DFT results

melilite-type CuSr2Si2O7
functional: r2SCAN0
volume per atom: 13.7 Å^3/atom

NbZr4CN4 [R3m], neutral vacancy on the zirconium sublattice (V_Zr) (site 4 of 4), 30-atom cell, chemical potentials of the pure elements
functional: HSE06 hybrid DFT
remark: doubtful: it includes the strain energy of another functional's geometry
formation energy E_f: 5.31 eV

ordered InP0.8As0.2 [I-4]
functional: PET-OMat-S (machine-learned potential)
volume per atom: 27.1 Å^3/atom

Nb3ZrN4 [P-6m2], phosphorus substitutional on nitrogen (P_N) (next to 6 Nb), 1 out of 16
functional: HSE06 hybrid DFT
substitutional energy: 3.33 eV

Ga2Ni4YLa [P-6m2], neutral interstitial gallium (Ga_i), 32-atom supercell
functional: r2SCAN meta-GGA
DOS near EF (about ±0.4 eV): 0.633 states/eV per atom

MnCs3O3 [P1], neutral vacancy on the cesium sublattice (V_Cs) (5-fold site), 28-atom cell, chemical potentials of the pure elements
functional: r2SCAN+rVV10
remark: doubtful: it includes the strain energy of another functional's geometry
formation energy E_f: 1.54 eV

TaHf2S4Te2 [P3m1]
functional: rVV10
unit-cell parameter a: 3.675 Å
cell parameter along the c axis: 18.74 Å

MnCu2SiSe4 [I-42m], boron substitutional on silicon (B_Si), 1 out of 4
functional: r2SCAN meta-GGA
substitutional energy: 1.16 eV

silver aluminate [Pna2_1], phosphorus substitutional on oxygen (P_O) (3-fold site), 1 out of 16
functional: HSE06 hybrid DFT
substitutional energy: 4.98 eV

InSbTe2S [Cm]
functional: PET-OMat-S+D3(BJ) (machine-learned potential)
volume per atom: 28.9 Å^3/atom

Pt4Ni5 [I4/mmm]
functional: DFT (PBEsol)
mass density: 15.75 g/cm³
mean nearest-neighbour distance: 2.515 Å
unit-cell parameter a: 7.805 Å
cell parameter along the c axis: 3.717 Å
mean Ni–neighbor distance (12 nearest neighbors): 2.587 Å

Fe2CoPt3 [P4/mmm], Pd substituting for Pt (site 3 of 4), 8.33% Pd
functional: optPBE-vdW
DOS near EF (about ±0.4 eV): 0.936 states/eV per atom
spin polarization ratio near the Fermi energy: -42.86 %
M_tot per cell: 34.05 μ_B
largest atomic spin magnetic moment: 2.834 μ_B